Calculated properties

crystal & space group & case & method & electron affinity (EA) [eV] & measured \\
\hline
BiCuOTe & #129 & (100) facet, thickness t = 8.1 Å & LDA & 4.03 & - \\
Hf2ZrS2Se4 & Cm & sheet, 1 layer & rVV10 & 5.13 & - \\
ordered MgSe$_{0.4}$Te$_{0.6}$ & #12 & (100) facet, thickness t = 9.2 Å & PBE & 3.66 & - \\
AlGa$_{4}$P$_{2}$As$_{3}$ & #119 & (100) facet, thickness t = 7.9 Å & PBEsol & 4.19 & - \\
1T-HfS2 & P-3m1 & sheet, 5 layers & LDA & 5.52 & - \\
chalcopyrite GaCuSe$_{2}$ & - & (110) facet, thickness t = 9.9 Å & PBEsol & 4.17 & GaCuSe2 (I-42d): electron affinity = 4 eV \\
Zn$_{2}$PI & #156 & (11$\bar{2}$0) facet, thickness t = 4.0 Å & PBE0@PBE & 2.38 & - \\
ordered ZnS$_{0.5}$Te$_{0.5}$ & #160 & (11$\bar{2}$0) facet, thickness t = 6.1 Å & revTPSS & 3.73 & - \\
In$_{6}$As$_{3}$SbP$_{2}$ & #157 & (10$\bar{1}$0) facet, thickness t = 6.4 Å & PBEsol & 4.28 & - \\
zinc-blende AlAs & - & (110) facet, thickness t = 16.2 Å & r2SCAN+rVV10 & 4.31 & AlAs (F-43m): electron affinity = 3.5 eV (approximate value) \\
TlInS2-II & R-3m & (11-20) surface, 3.8 Å film & HSE06 & 3.76 & - \\
SnSSe & #74 & (110) facet, thickness t = 10.6 Å & r2SCAN & 5.20 & - \\
fcc LaH$_{3}$ & - & (110) facet, thickness t = 5.8 Å & r2SCAN & 1.37 & - \\
rock-salt BaS & #225 & (110) facet, thickness t = 11.4 Å & PBE0@PBE & 1.46 & BaS (cubic, Fm-3m): electron affinity = 0.84 eV (800 K) \\
t-ZrO$_{2}$ & - & (100) facet, thickness t = 21.7 Å & PBEsol & 2.43 & ZrO2 (phase not stated): electron affinity = 2.07 eV \\
quartz (SiO$_{2}$) & #152 & (0001) facet, thickness t = 10.9 Å & LDA & 4.95 & SiO2 (amorphous): electron affinity = 0.9 eV (300 K, approximate) \\
indium phosphide (InP) & - & (110) film, t ≈ 8 Å, outermost In atoms replaced with Y & r2SCAN & 3.77 & - \\
gallium aluminum nitride (Ga$_{2}$AlN$_{3}$) & #156 & (11$\bar{2}$0) facet, thickness t = 6.3 Å & HSE06@PBE & 3.53 & - \\
hafnium oxide (HfO$_{2}$) & - & (100) film, ca. 7 Å thick & PBE & 2.02 & - \\
GaAl4Sb5 & R3m & (11-20) surface, 8.7 Å film & TPSS & 4.04 & - \\
hafnium platinum sulfide (HfPtS$_{4}$) & - & sheet & PBEsol & 5.20 & - \\
rutile SnO$_{2}$ & #136 & (001) facet, thickness t = 4.8 Å & PBEsol & 5.76 & SnO2 (P42/mnm): electron affinity = 4.8 eV \\
cubic KBH$_{4}$ & #216 & (110) facet, thickness t = 9.5 Å & PBE & 1.22 & - \\
Bi$_{2}$O$_{2}$Se & #139 & (101) facet, thickness t = 11.1 Å & PBEsol & 3.30 & - \\